Computed values

Calculations on one F atom replacing one O atom in amorphous In-Ga-Zn oxide (In:Ga:Zn atomic ratio 1:3:2) (fourfold-coordinated O site, originally 1.79 Å from Ga, 1.94 and 2.10 Å from two Zn, 2.41 Å from In) with HSE06 (relaxed in HSE06) (remark: a learned potential made the glass; not checked against measurements; one site in one model) yield a Fermi level, counted upwards from the conduction band minimum, at which the ion takes two electrons and parts into a neutral O vacancy and a distant ion (charge +1) of -0.06 eV.

Calculations on SiHI2* dissociation to SiI2* + H* over Si-terminated HfSi(210) (lattice constants b < c < a) with harmonic transition-state theory on RPBE//rev-vdW-DF2 yield a log10 of the backward rate constant in s⁻¹ (300 °C, per site at unit coverages) of 10.3.

Calculations on the prereaction complex for gas-phase formation of Rh(CH3CH2O)(CO)2 and HCl from RhCl(CO)2 and CH3CH2OH by protonolysis (singlet spin state) with ωB97X-D3(BJ) yield a Rh-Cl distance (bond that the reaction breaks) of 2.32 Å, a Rh-Cl Mayer bond order (bond that the reaction breaks) of 0.71, a H-O distance (bond that the reaction breaks) of 0.98 Å, a H-O Mayer bond order (bond that the reaction breaks) of 0.90, a Rh-O distance (bond that the reaction forms) of 2.14 Å and a Rh-O Mayer bond order (bond that the reaction forms) of 0.32.

Calculations on R3m InGaZnO4 with 11.1% of the Ga atoms replaced by Se (1.4×10²¹ cm⁻³) (layered Ga/Zn ordering, periodically repeated neutral impurities of Cs symmetry, r2SCAN lattice of the pure host crystal, spin-orbit coupling not included) with LAK on r2SCAN geometries (remark: not checked against measurements; another form is close in energy, and other methods may prefer it) yield a shift on doping of the lowest level into which the conduction band edge splits (minority spin) of -2.011 eV, a spectral weight of the lowest level into which the conduction band edge splits (minority spin) of 12 %, a shift on doping of the second-lowest level into which the conduction band edge splits (minority spin) of 0.385 eV and a spectral weight of the second-lowest level into which the conduction band edge splits (minority spin) of 78 %.

With HSE06, we obtain for the S_Si–Pt_Si complex in diamond cubic Si [Fd-3m] (ground-state configuration in each charge state) a transition level above the valence band top at a hydrostatic volume change of -1.5% (+2/+1) of 0.288 eV, a transition level above the valence band top at a hydrostatic volume change of +1.5% (+2/+1) of 0.300 eV, a transition level above the valence band top at -2% biaxial strain in the (001) plane in the most favourable orientation (+2/+1) of 0.107 eV, a transition level above the valence band top at +2% biaxial strain in the (001) plane in the most favourable orientation (+2/+1) of 0.047 eV, a transition level above the valence band top at -1% strain under uniaxial stress along [110] in the most favourable orientation (+2/+1) of 0.187 eV and a transition level above the valence band top at +1% strain under uniaxial stress along [110] in the most favourable orientation (+2/+1) of 0.273 eV.

Calculations on the band of the C-H stretch of CH bonded to two C and O (one mode per cell) at the reacting site after the step O-AlMe(OiPr)* + H2O → O-Al(OH)(OiPr)* + CH4 (earlier: AlMe2(OiPr) monomer binds at O-H and loses Me as CH4) on a-InGaZnO4 with 6.9 surface OH sites per nm² (lateral cell size 1.2 nm²) with PBEsol (remark: such values missed their lab check in r2SCAN+rVV10; one small patch, and a learned potential made the glass; the product may have lower forms) yield a harmonic wavenumber of 2947 cm-1.

With r2SCAN on HSE06 geometries, we obtain for S on O's site next to Ta on Hf's site in monoclinic HfO2 [P21/c] (charge 0, spin 1/2, on the O site with 3 Hf at a mean 2.08 Å, about C1 symmetry, nucleus: O with 1 Ta at 2.11 Å and 3 Hf at 2.14 to 2.25 Å, 2.11 Å from the atom with the most spin) (remark: the sign means little, as η is near 1) a quadrupole coupling eQVzz/h of ¹⁷O of -0.89 MHz.

Calculations on an O atom (bonded to 1 Ga and 2 Zn; 2.75 Å from the defect) at an O vacancy (charge +2; the missing O was bonded to 4 Zn; nearest metals Zn at 2.3 Å, Zn at 2.4 Å, Zn at 2.6 Å, Zn at 3.3 Å and Zn at 3.4 Å) in amorphous Ga-Zn-O with Ga:Zn = 1:5 with r2SCAN (remark: such values missed their lab check; a learned potential made the glass) yield a quadrupole coupling C_Q of ¹⁷O of 3.93 MHz and a field-gradient asymmetry η of 0.25.

With HISS, we obtain for gallium on the silicon site near the interface of Si3N4 on polar-face GaN (a-Si3N4/GaN(0001) Ga-face, interface 1, 5.6 Å into the a-Si3N4, site bonded to 4 N) (remark: one site in one model; shallow levels aren't counted; includes a wider rearrangement of the stack; its depth differs with its charge) a stable charge with the Fermi level at the VBM of GaN of 1 e and a stable charge with the Fermi level at the CBM of GaN of -1 e.

Calculations on an O atom (in C2CoNO3; bonded to C; one of 2 alike) of the adsorbed product of the step Co(CO)3(NO) → Co(CO)2(NO)* + CO on (0001)-oriented β-Si3N4 with surface concentrations of 6.0 × 10¹⁴ NH2/cm² and 6.0 × 10¹⁴ NH/cm² (surface coverage 0.67 nm⁻²) with r2SCAN+rVV10 (remark: the product may have lower forms) yield a bond length O-C of 1.15 Å and a height above the adsorbate-free surface's top heavy atom of 3.3 Å.

Calculations on a neutral Sb atom on Si's site in clean Si(001)-2×1, with its top layer of As (2.36 nm² cell) with RPBE//r2SCAN+rVV10 (remark: r2SCAN+rVV10 missed its lab check; includes a rearrangement of the surface) yield a segregation energy from the ninth atomic layer to the third atomic layer (under a dimer row) (negative if favourable) of 0.22 eV.

Calculations on V_Si near the fully strained Si0.5Ge0.5/Si(001) heterointerface (4.8 Å into Si from interface 1, 4-fold Si-coordinated site) with HISS (remark: one site in one model; shallow levels aren't counted) yield a stable charge with the Fermi level at the VBM of Si0.5Ge0.5 of 0.00 e and a stable charge with the Fermi level at the CBM of Si0.5Ge0.5 of -2 e.

Calculations on a Zn atom (bonded to 4 O at 1.88 to 2.02 Å; 5.0 Å from the defect's centre; 6.9 Å into the amorphous InGaZn4O7 from the other interface) at N on O's site with added H (charge +6; 4.0 Å into the amorphous InGaZn4O7 from the interface) in a stack of HfO2 on InGaZn4O7 (both amorphous) with HSE06 (remark: one small model of the interface; includes a wider rearrangement of the stack; an unsure alignment; atoms move off their sites) yield an intrinsic-atomic-orbital (IAO) charge of Zn (ground state) of 1.51 e.

With TASK on r2SCAN+rVV10 geometries, we obtain for a polar Pca2_1 ZrO2(111) slab between the (0001) faces of two ruthenium electrodes shorted together (6 cation planes thick, hcp Ru strained to fit the film, abrupt single-domain model, polarization counted from cubic fluorite, with 1/2 O added for each outermost cation at its top interface, polarized away from the top interface) (remark: not checked against measurements) a shift of the top interface's electron barrier from the stoichiometric interface's of 0.56 eV.

With r2SCAN+rVV10, we obtain for the reaction Zr* + 4 F* + DME(g) → ZrF4(DME)(g) (DME = 1,2-dimethoxyethane) at the added Zr atom (originally bonded to 6 F) on β-ZrF4(100) with one added ZrF4 unit (1.54 nm² cell) (remark: not checked against measurements) an overall reaction energy per atom removed of 0.60 eV.

With optB86b-vdW on r2SCAN geometries, we obtain for Li in solid solution in CNb [Fm-3m] (chemical potentials bounded by the elemental phases or spontaneous vacancy formation, competing compounds not considered) (remark: not checked against measurements; this route is in doubt) an equilibrium activation energy of diffusion as an interstitial, from its most stable site (Nb-rich) of 4.53 eV and an equilibrium activation energy of diffusion as an interstitial, from its most stable site (C-rich) of 4.65 eV.

Calculations on an O atom (bonded to C and Si, and to Ru of the surface; one of 2 alike) of intact adsorbed (3-aminopropyl)triethoxysilane on (2×2)-O/Ru(0001) (0.25 ML, hcp hollow) (surface coverage 0.57 nm⁻²) with r2SCAN on r2SCAN+rVV10 geometries yield a Bader charge of O (ground state) of -1.37 e, a Bader charge of O (with the core hole, counting its charge) of -0.81 e, an adsorbate's gain of Bader electrons with the core hole (which overstates the charge transfer) of 0.32 and a range of the initial-state O 1s shifts over the like atoms (highest less lowest) of 0.23 eV.

Calculations on an ordered monolayer of the thiol C8H18S (R-SH → RS* + H*, R = octyl, H* on a surface anion) on bare RuO2(110) surface (3.4 molecules/nm², 2 per cell) with optB88-vdW on rev-vdW-DF2 geometries (remark: this kind of calculation missed its lab check; r2SCAN+rVV10's magnetism here may be an artefact; such changes were mostly too negative; noisy by about 0.05 eV; without spin, though the layer may be magnetic) yield a change in work function on coating of -0.83 eV.

With HSE06 on r2SCAN geometries, we obtain for an O atom (bonded to 2 In and 2 Zn; 3.42 Å from the defect) at an O vacancy with one H 2.5 Å away (charge -1; as H on metal; the missing O was bonded to 1 In and 3 Zn; the metals nearest to the vacant site are In at 1.6 Å, Zn at 1.8 Å, Zn at 1.8 Å, Zn at 2.1 Å and In at 3.4 Å) in amorphous In-Zn-O with In:Zn = 1:2 (remark: such values missed their lab check; a learned potential made the glass; it may ionize in a larger cell; metals trap two of the electrons, and in HSE06 such forms are almost never as stable as charge +1) a quadrupole coupling C_Q of ¹⁷O of 1.98 MHz.

With optB88-vdW//rev-vdW-DF2, we obtain for the reaction MoCp2Cl2* + Al* → MoCp2Cl* + AlCl* on Mo(110) precovered with 14.3 Al per nm² (1.75 nm² cell) (remark: the same calculation in rev-vdW-DF2 missed its lab check on clean surfaces' barriers; the barrier may be too high, as the path starts above the reactants' lowest state; a lower path, on which other bonds change too, may exist; it binds differently on the clean surface; the clean surface's cell may differ in width) an energy of the transition state less that on the clean surface, both relative to the gas of 2.65 eV.

Calculations on vacancy-mediated migration of rhenium in MoN [Pnma] (replacing molybdenum, paired with a molybdenum vacancy, with b < c < a) with PBEsol on r2SCAN geometries (remark: not checked against measurements; the perfect host can distort, which makes this less sure) yield a solute-vacancy binding energy (positive if they attract) of 0.28 eV.

With r2SCAN, we obtain for a recoil event initiated on the boron sublattice of BN [F-43m] (117 eV PKA bonded to 4 N, 184-atom supercell, 0 K, recoil along [-1 1 0.2], 43° from the direction to a bonded neighbor, impact parameter 0.3 Å relative to the B atom 2.5 Å ahead, single trajectory) (remark: not checked against measurements) an energy stored in the relaxed damage of 30.17 eV.

Calculations on CH_ad on the Si termination of tetragonal WSi2(112) already bearing O adatoms at an areal density of 12.1 nm⁻² (simulation cell of 1.24 nm² in the surface plane) with r2SCAN+rVV10//rev-vdW-DF2 (remark: the same calculation in rev-vdW-DF2 missed its lab check on clean surfaces; the surface itself rearranges; the layer rearranges into a higher form than its reference, and a lower one may exist; may include a further rebuilding of the surface) yield a formation energy (against CH4(g) and H2(g)) of 1.65 eV and a change in adsorption energy from the clean surface (positive if weaker) of 0.85 eV.

Calculations on vacancy-mediated migration of silver in IrSi [Pnma] (Ir-substitutional, in a pair with V_Ir, axes chosen so that c > a > b) with r2SCAN yield a Bader charge of Ag (in the lowest state) of -0.11 e, a magnetic moment of Ag (in the lowest state) of 0 μB, a relaxation volume (in the lowest state) of 0.0 Å³, a shortest Ag-Si distance (in the lowest state) of 2.53 Å and a shortest Ag-Ir distance (in the lowest state) of 2.79 Å.

Calculations on Cu on Zr's site in monoclinic ZrO2 [P21/c] (net spin 2 μB at charge +1 and 1 μB at charge 0) with HSE06 + one-dimensional multiphonon theory (remark: the same atoms are lower as another defect; the host also self-traps holes; from an extrapolated curve; such values missed their lab check badly, and real capture can be far faster) yield a direct multiphonon capture cross-section at 150 K (hole capture at charge 0) of 3.8e-15 cm².

Calculations on thermal ALD of NiSi on Ni/Si-terminated NiSi(010) (axes b < a < c) from Ni(EtCp)2, then SiH3Cl (doses: 10 Pa for 2 s then 100 Pa for 10 s, with 5 s purges) with a mean-field microkinetic model on RPBE//rev-vdW-DF2 (worse than guessing on published processes) (remark: this model missed its lab check; may include a sideways shift of the top layer, which this method favours; growth from the precursor alone may be false; the model has no sink for the precursor's carbon, so any that stays limits growth; no growth of NiSi; that may be false, as this functional puts deposition too far uphill) yield a net Ni growth per cycle (400 °C) of 0.00 atoms/nm² and a net Si growth per cycle (400 °C) of 0.00 atoms/nm².

With r2SCAN, we obtain for W at the Σ27 (115)[1-10] symmetric tilt grain boundary in fcc Cu (1.0 solute atoms per nm²) (remark: this method missed its lab check; may depend on the cell's size) a segregation energy from its most stable site in bulk Cu (negative if bound) (most stable site) of -0.42 eV.

With PBE0-D3(BJ)//ωB97X-D3(BJ), we obtain for the protonolysis reaction ScH2Cl(g) + H2(g) → ScH3(g) + HCl(g) (remark: the same calculation in ωB97M-V missed its lab check on transition metals' reaction enthalpies) a reaction enthalpy at 298 K of 219.3 kJ/mol.

Calculations on the recoil ejection of AlF from the surface of a-Al2O3 with F (reconstructed) (outward-normal kick to the whole AlF group incl. shared ligands, 4 Al-O, 1 Al-F and 1 F-Al bonds to the surface, Al 2.99 Å below the highest atom, 1.11 nm² cell, 0 K, one trajectory, 21.05 eV recoil, departing fragment = kicked atoms plus ligands that stayed on them, minus any that broke away) with r2SCAN molecular dynamics (remark: a learned potential made the glass) yield a kinetic energy of the departing fragment along the normal (at 55.93 fs) of 2.52 eV, a kinetic energy of the departing fragment along the normal (at 77.75 fs) of 0.94 eV, a kinetic energy of the departing fragment along the normal (at 95.45 fs) of 2.00 eV and a kinetic energy of the departing fragment along the normal (at 113.92 fs) of 1.52 eV.

Calculations on an S atom (in SH; bonded to H, and to 2 La of the surface; accepting an H bond from O) of the adsorbed product of the step OH* + H2S → SH* + H2O on hydroxylated (0001) surface of hexagonal La2O3 with 10.0 OH groups per nm² (surface coverage 0.83 nm⁻²) with PBEsol ΔSCF on r2SCAN+rVV10 geometries (remark: its lab check passed, but had no case like this; one of several forms of this termination; the surface is metastable, as it has a lower form; the product may have lower forms; a little less sure, as it converged slowly) yield a core-level S 2p3/2 binding energy (from the vacuum level of the adsorbate-free surface, calibrated to one measured line) of 165.40 eV.

With PBEsol ΔSCF on r2SCAN+rVV10 geometries, we obtain for a Ga atom (in C4H10GaO; bonded to O and C, and to 2 O of the surface) of the adsorbed product of the step O-GaEt2* + N2O → O-GaEt(OEt)* + N2 (earlier: GaEt3 binds at O-H and loses Et as C2H6) on (010)-oriented β-Ga2O3 with a hydroxylated surface (terminal OH: 5.8 × 10¹⁴ cm⁻², bridging OH: 5.8 × 10¹⁴ cm⁻²) (surface coverage 0.73 nm⁻²) (remark: its lab check passed, but had no case like this; its calibration, in a metal, may not carry over; the product may have lower forms) a core-level Ga 2p3/2 binding energy (from the vacuum level of the adsorbate-free surface, calibrated to one measured line) of 1122.69 eV.

With HSE06 on r2SCAN geometries, we obtain for Zn2SnO4 (P4122) doped to 1.5×10²¹ cm⁻³ with Mo on the Sn sublattice (12.5% of sites) (periodic dopants in the neutral charge state, lattice vectors of the r2SCAN-relaxed undoped host, spin-orbit effects omitted) (remark: not checked against measurements) a shift of the valence band edge on doping (aligned at the host's cores) of -0.008 eV, a spectral weight kept by the valence band edge of 97 %, a share of the valence band edge on Mo of 0.3 %, a spin splitting of the valence band edge (minority minus majority) of 0.019 eV, a shift of the conduction band edge on doping (aligned at the host's cores) of 0.155 eV and a spectral weight kept by the conduction band edge of 96 %.